Computed values

| Crystal | System | Theory | Remark | Result |
|---|---|---|---|---|
| rutile TiO2, clean (110) surface | ordered monolayer of the phosphonic acid C11H26NO3P (R-PO(OH)2 → RPO3H* + H*, R = 11-aminoundecyl, H* on a surface anion), 2.61 molecules/nm², 1 per cell | rev-vdW-DF2 | not checked against measurements; sensitive to the slab's thickness | average reaction energy per adsorbate (uncoated surface and gas as reference, negative = favourable) -3.48 eV; reaction energy per unit area relative to the uncoated surface and gas-phase molecules (negative = favorable) -9.1 eV/nm² |
| c-elemental silicon | Ni_i–Se_Si center, spin state with total moment 1 μB for defect charge +1 and 0 μB for defect charge 0 | HSE06 + one-dimensional multiphonon theory | other routes probably dominate; such values missed their lab check badly, and real capture can be far faster | direct nonradiative multiphonon electron capture cross section at T = 300 K, initial charge state +1 2e-22 cm²; direct nonradiative multiphonon electron capture cross section at T = 150 K, initial charge state +1 1.1e-23 cm²; direct nonradiative multiphonon electron capture cross section at T = 450 K, initial charge state +1 1.5e-21 cm²; electron trapping coefficient at 300 K via direct multiphonon emission, trap charge state +1 prior to capture 4.1e-15 cm³/s; local Arrhenius activation energy of the electron-capture cross-section σn at about 300 K, trap charge +1 before capture 0.13 eV |
| aqueous reaction SiF3-N(SiH3)2 + HF2⁻ (Si–N scission, SiN_x cluster model) | associative path, 1 extra explicit water, 1 M etchant | PBE0-D3(BJ)/SMD//B3LYP-D4 | this method missed its lab check; the change with temperature is unreliable; with so few waters the barrier may be far off; ωB97M-V's Si-N barriers are far below those from measured etch rates | lg(k/s⁻¹) per bond from Eyring theory at 80 °C and c(etchant) = 1 mol/L 5.2 |
| H diffusion along the coincidence interface of Mo(110) with TiN(001) | commensurate 12:10 interface supercell, rotated 26.2°, TiN strained -1.9%/-4.1% | GGA-PBEsol | the same calculation in r2SCAN missed its lab check; an idealized interface | E(substitutional H) − E(most stable H state there) 1.58 eV; excess energy of H on an interstitial site over the most favorable H configuration there 0.00 eV |